{"formula": "amorphous Si3N4 surface with 4.3 NH2 nm⁻² and 4.3 NH nm⁻²", "case": "dichlorobis(cyclopentadienyl)hafnium adsorbed on a full inhibitor layer of acetic acid (bound by AcOH + NH2* → C2H3O2* + NH3; 4.3 per nm²), 1.16 nm² surface unit cell", "xc": "transition-state theory on HSE06-D3(BJ)//r2SCAN+rVV10", "remark": "not checked against measurements; one patch of a glass that a learned potential made; the slab has a lower form; with estimated vibrations", "Arrhenius activation energy of molecular desorption (250 °C) [eV]": 0.85, "log10 of the rate constant of molecular desorption in s⁻¹ (150 °C)": 7.5, "log10 of the rate constant of molecular desorption in s⁻¹ (250 °C)": 9.4, "log10 of the rate constant of molecular desorption in s⁻¹ (350 °C)": 10.7}
{"formula": "a-SiO2 slab with 4.1 surface OH per nm²", "case": "trimethylaluminium adsorbed on a full inhibitor layer of acetic acid (bound by AcOH + OH* → C2H3O2* + H2O; 3.4 per nm²), 1.45 nm² surface unit cell", "xc": "transition-state theory on rev-vdW-DF2//r2SCAN+rVV10", "remark": "not checked against measurements; one patch of a glass that a learned potential made; the slab has a lower form; with estimated vibrations", "Arrhenius activation energy of molecular desorption (250 °C) [eV]": 1.03, "log10 of the rate constant of molecular desorption in s⁻¹ (150 °C)": 6.6, "log10 of the rate constant of molecular desorption in s⁻¹ (250 °C)": 8.9, "log10 of the rate constant of molecular desorption in s⁻¹ (350 °C)": 10.5}